Computed values

We ran r2SCAN meta-GGA on Zr<sub>6</sub>FeMg<sub>5</sub> [Immm] and found that its volume is 20.9 Å³/atom.